{"compound": "LuScO3", "space_group": "P63/mmc", "system": "electrons", "method": "HSE06+SOC", "Seebeck coefficient at 600 K (doping 1e+18 per cm³) [μV/K]": -688, "Seebeck coefficient at 600 K (doping 1e+19 per cm³) [μV/K]": -490, "Seebeck coefficient at 600 K (doping 1e+20 per cm³) [μV/K]": -292, "Seebeck coefficient at 600 K (doping 1e+21 per cm³) [μV/K]": -100}
{"compound": "KNbSi2O7", "space_group": "P4bm", "method": "r²SCAN", "strongest infrared line [cm-1]": 951, "strongest infrared line's intensity [km/mol]": 3409, "total infrared intensity [km/mol]": 12460, "highest polar longitudinal frequency [cm-1]": 1277}
{"compound": "Ga4O7Sn", "space_group": "Pmn21, No. 31", "system": "p-type conduction", "method": "HSE06+SOC", "Seebeck coefficient at 300 K (doping 1e+18 per cm³) [μV/K]": 659, "Seebeck coefficient at 300 K (doping 1e+19 per cm³) [μV/K]": 462, "Seebeck coefficient at 300 K (doping 1e+20 per cm³) [μV/K]": 274, "Seebeck coefficient at 300 K (doping 1e+21 per cm³) [μV/K]": 134}
{"compound": "orthorhombic Ca2Si", "method": "HSE06+SOC", "undoped Seebeck coefficient (600 K) [μV/K]": -183, "undoped Seebeck coefficient (900 K) [μV/K]": -165}
{"compound": "ScSbTe3", "space_group": "Pnma", "system": "holes", "method": "r²SCAN+SOC", "remark": "The undoped crystal's own electrons and holes change the coefficient by 10 μV/K or more up to 10¹⁸ per cm³ at 600 K and up to 10¹⁹ at 900 K, and the second set's often at heavier doping and lower temperature too. Those values hang on the gap, and on giving electrons and holes the same relaxation time. r2SCAN usually makes a gap too narrow. HSE06 gives these bands a gap of 0.95 eV", "Seebeck coefficient at 300 K (doping 1e+18 per cm³) [μV/K]": 504, "Seebeck coefficient at 300 K (doping 1e+19 per cm³) [μV/K]": 311, "Seebeck coefficient at 300 K (doping 1e+20 per cm³) [μV/K]": 147, "Seebeck coefficient at 300 K (doping 1e+21 per cm³) [μV/K]": 27}
{"compound": "Cu2Se2TeZr", "space_group": "C2/m, No. 12", "system": "p-type conduction", "method": "HSE06+SOC", "Seebeck coefficient at 900 K (doping 1e+18 per cm³) [μV/K]": 225, "Seebeck coefficient at 900 K (doping 1e+19 per cm³) [μV/K]": 315, "Seebeck coefficient at 900 K (doping 1e+20 per cm³) [μV/K]": 146}
{"compound": "ordered Mg0.25Cd0.5Zn0.25Te", "space_group": "I-4, No. 82", "system": "p-type conduction", "method": "r²SCAN+SOC", "Seebeck coefficient at 900 K (doping 1e+18 per cm³) [μV/K]": 643, "Seebeck coefficient at 900 K (doping 1e+19 per cm³) [μV/K]": 445, "Seebeck coefficient at 900 K (doping 1e+20 per cm³) [μV/K]": 253, "Seebeck coefficient at 900 K (doping 1e+21 per cm³) [μV/K]": 103}
{"compound": "GdUH2I4", "space_group": "P-6m2", "system": "at 600 K", "method": "r²SCAN+rVV10", "cubic forces at classical thermal displacements percent of harmonic": 27, "four phonon percent of heat carrying phonons scattering": 14, "tunnelling percent of conductivity": 2}
{"compound": "BaCCuF2O3", "space_group": "P63/m, No. 176", "method": "r²SCAN", "highest phonon frequency [cm-1]": 1507, "highest longitudinal phonon frequency at gamma [cm-1]": 1507, "mean phonon frequency [cm-1]": 420, "Debye temperature of the mean phonon frequency [K]": 806, "widest phonon gap [cm-1]": 327, "zero point energy [meV/atom]": 78.2}
{"compound": "CuO3P", "space_group": "R-3, No. 148", "system": "p-type conduction", "method": "r²SCAN+SOC", "remark": "The holes are so heavy that they may hop rather than move in bands, which the calculation assumes", "highest power factor over relaxation time (300 K) [×10¹⁰ W/(m K² s)]": 4.9, "highest power factor over relaxation time (600 K) [×10¹⁰ W/(m K² s)]": 6.2, "highest power factor over relaxation time (900 K) [×10¹⁰ W/(m K² s)]": 7.6}
{"compound": "N3WY", "space_group": "Cmcm, No. 63", "system": "600 K", "method": "r²SCAN", "frequency below which heat is carried (50%) [cm-1]": 79, "frequency below which heat is carried (90%) [cm-1]": 249}
{"compound": "Sm3Si6N11", "space_group": "P4bm", "method": "r²SCAN", "strongest Raman line [cm-1]": 185, "strongest Raman line percent of area": 17, "strongest Raman line efficiency [×10⁻⁹ per cm per sr]": 79, "total Raman efficiency [×10⁻⁹ per cm per sr]": 460, "mean electronic permittivity": 4.99}
{"compound": "FeNiS4", "space_group": "P21/c, No. 14", "method": "r²SCAN", "rms displacement along one axis at 298 K (Ni) [Å]": 0.069, "rms displacement along one axis at 298 K (Fe) [Å]": 0.055, "rms displacement along one axis at 298 K (S) [Å]": 0.062}
{"compound": "BiGaO3", "space_group": "Cm, No. 8", "method": "r²SCAN", "remark": "without LO-TO splitting", "top optical phonon [cm⁻¹]": 650}
{"compound": "Ba2YFeO5", "space_group": "P21/c", "system": "at 300 K", "method": "r²SCAN+U", "lattice thermal conductivity (a) [W/(m K)]": 1.9, "lattice thermal conductivity (b) [W/(m K)]": 2.1, "lattice thermal conductivity (c) [W/(m K)]": 1.8}
{"compound": "MnSe3Zr", "space_group": "P21/m, No. 11", "system": "600 K", "method": "r²SCAN+rVV10", "median speed (heat carriers along the best direction) [km/s]": 1.4, "median lifetime (heat carriers along the best direction) [ps]": 1.7}
{"compound": "Rb4OBr2", "space_group": "I4/mmm", "system": "holes", "method": "r²SCAN+SOC", "remark": "The undoped crystal's own electrons and holes change the coefficient by 10 μV/K or more up to 10¹⁹ per cm³ at 900 K, and the second set's often at heavier doping and lower temperature too. Those values hang on the gap, and on giving electrons and holes the same relaxation time. r2SCAN usually makes a gap too narrow. HSE06 gives these bands a gap of 1.71 eV", "Seebeck coefficient at 600 K (doping 1e+18 per cm³) [μV/K]": 758, "Seebeck coefficient at 600 K (doping 1e+19 per cm³) [μV/K]": 561, "Seebeck coefficient at 600 K (doping 1e+20 per cm³) [μV/K]": 363, "Seebeck coefficient at 600 K (doping 1e+21 per cm³) [μV/K]": 165}
{"compound": "Ag2S4SrTi", "space_group": "I222, No. 23", "method": "r²SCAN", "static permittivity": 16.9}
{"compound": "Ag2GeS3", "space_group": "Cmc21, No. 36", "method": "r²SCAN+SOC", "remark": "The undoped crystal's own electrons and holes change the coefficient by 10 μV/K or more up to 10¹⁸ per cm³ at 900 K, and the second set's often at heavier doping and lower temperature too. Those values hang on the gap, and on giving electrons and holes the same relaxation time. r2SCAN usually makes a gap too narrow. HSE06 gives these bands a gap of 1.62 eV", "undoped Seebeck coefficient (a, 600 K) [μV/K]": -378, "undoped Seebeck coefficient (a, 900 K) [μV/K]": -290, "undoped Seebeck coefficient (b, 600 K) [μV/K]": -642, "undoped Seebeck coefficient (b, 900 K) [μV/K]": -422, "undoped Seebeck coefficient (c, 600 K) [μV/K]": -648, "undoped Seebeck coefficient (c, 900 K) [μV/K]": -437}
{"compound": "NdTiO3", "space_group": "Pnma", "system": "at 300 K", "method": "r²SCAN+U", "frequency below which heat is carried in 100 nm grains (50%) [cm-1]": 75, "frequency below which heat is carried in 100 nm grains (90%) [cm-1]": 317}
{"compound": "wurtzite-stannite Cu2GeS4Zn", "system": "600 K", "method": "r²SCAN", "frequency below which heat is carried (50%) [cm-1]": 40, "frequency below which heat is carried (90%) [cm-1]": 71}
{"compound": "CaO7P2Pd", "space_group": "Imma, No. 74", "system": "300 K", "method": "r²SCAN", "median free path (heat carriers) [nm]": 15, "median speed (heat carriers) [km/s]": 2.6, "median lifetime (heat carriers) [ps]": 5.7}
{"compound": "O8Sr3Ta2", "space_group": "C2/c, No. 15", "method": "HSE", "electronic permittivity": 3.35, "refractive index": 1.83, "birefringence": 0.044, "reflectance below the gap": 0.086, "electronic polarisability [Å³ per formula unit]": 20.9}
{"compound": "O7STe2", "space_group": "Pmn21, No. 31", "method": "r²SCAN and r²SCAN+rVV10", "highest polar longitudinal frequency [cm-1]": 1197}